Calculated properties

## gas-phase abstraction MoHCp(CO)3 + O → MoCp(CO)3 + OH
ωB97X-D3(BJ) results
Hirshfeld charge on the Mo in the first product: 0.32 e
O-H distance (new bond in the second product): 0.98 Å
O-H Mayer bond order (new bond in the second product): 0.99
Hirshfeld charge on the O in the second product: -0.17 e